CoNi2InC (space group P4/mmm) by HSE06 → calculated band gap 0.00 eV
CrThO4(IO3)2 (space group P212121) by r2SCAN → electrons per atom (filled shells, I 5p) 2.2, band centre from the valence band top (filled shells, I 5p) -5.05 eV, electrons per atom (filled shells, O 2p) 4.8, band centre from the valence band top (filled shells, O 2p) -2.14 eV
monoclinic CNa2O7PV (space group P2_1) by HSE06 → sizes of the largest moments within atomic spheres (V) 1.54 μB
orthorhombic Ca6Mn8O23Sr2 (space group Pmm2) by HSE06 → calculated gap of one spin 2.47 eV